Calculations on amorphous-phase Ru30W45C25 (quenched from the melt) with PBEsol (remark: a learned potential made the glass) yield a typical d_NN(C–C) of 2.98 Å, a typical distance from C to its nearest Ru neighbor of 2.07 Å, a typical distance from C to its nearest W neighbor of 2.08 Å, a typical d_NN(Ru–Ru) of 2.65 Å, a typical distance from Ru to its nearest W neighbor of 2.57 Å and a typical d_NN(W–W) of 2.72 Å.